Computed values

PtCl3I (space group No. 12) by rVV10 → shortest distance from Cl to its first shell of neighbours 2.372 Å, longest distance from Cl to its first shell of neighbours 2.471 Å
InCl2Br (space group No. 12) by HSE06+D3 → shortest distance from Cl to its first shell of neighbours 2.536 Å, longest distance from Cl to its first shell of neighbours 2.541 Å
InAlCl6 (space group C2) by HSE06+D3 → shortest distance from Cl to its first shell of neighbours 2.326 Å, longest distance from Cl to its first shell of neighbours 2.524 Å
CsRb2InBr3Cl (space group No. 6) by DFT-r2SCAN → shortest distance from Cl to its first shell of neighbours 3.241 Å, longest distance from Cl to its first shell of neighbours 3.553 Å
Tl2ZrCl4IBr (space group No. 8) by DFT-r2SCAN → shortest distance from Cl to its first shell of neighbours 2.462 Å, longest distance from Cl to its first shell of neighbours 2.466 Å